Computed values

Mg2In3AlO8 [R-3m] was studied in WC, where its computed band gap equals 2.1 eV.
TaGaF6 [Fm-3m] was studied in HSE06, where its computed band gap equals 5.7 eV.
CsRbAs2H2 [Cm] was studied in SOGGA11-X, where its computed band gap equals 2.5 eV.
Within HSE06, magnesium carbodiimide [R-3m] is found to have a computed band gap of 5.0 eV.